Sr3YScAs4 in P-43n
functional: r²SCAN
density: 4.37 g/cm^3
energy above the convex hull of competing phases: 115 meV/atom
cohesive energy: 4.19 eV atom⁻¹

hexagonal Os1 Sb2 Sc3 Zr3 in P-62m
functional: GGA-PBEsol
heat of formation: -0.63 eV atom⁻¹

cubic Fe5 Na1 O8 in P4_332
functional: r2SCAN+U
heat of formation: -1.73 eV atom⁻¹

tetragonal Li1 Mo1 Rh4 Sb4 V2 in P-42m
functional: r²SCAN
heat of formation: -0.45 eV atom⁻¹